| Formula | System | Method | Remark | z − z(top heavy atom of the adsorbate-free surface) [angstrom] |
|---|---|---|---|---|
| bare monoclinic ZrO2(-111) | O atom (bonded to C, and to Zr of the surface; O-C 1.27 Å, O-surface Zr 2.20 Å) of intact adsorbed W(CO)6, coverage 0.75 per nm² | r²SCAN+rVV10 | - | 1.3 |
| bare TiSi2 (001) substrate (C54 phase) | N atom (bonded to 2 C and Ta; N-C 1.45 Å, N-Ta 1.98 Å) of intact adsorbed Ta(NMe2)5, coverage 0.64 per nm² | r²SCAN+rVV10 | the thin slab distorts; the surface is metastable, as it has a lower form; at best metastable, as a reacted form is lower | 6.2 |
| clean monoclinic HfO2(001) surface | Cl atom (bonded to Si; Cl-Si 2.03 Å; one of 2 alike) of intact adsorbed Si2Cl6, coverage 0.95 per nm² | r²SCAN+rVV10 | the surface is metastable, as it has a lower form; at best metastable, as a reacted form is lower | 4.3 |
| Ir(111), with a quarter layer of O in fcc hollows (2×2) | O atom (in C3CoNO4; bonded to C; O-C 1.13 Å) of reacted Co(CO)3(NO) (split into C2CoNO3 (on Ir) and CO (on Ir and O)), coverage 0.98 per nm² | r²SCAN+rVV10 | other products may be lower | 4.1 |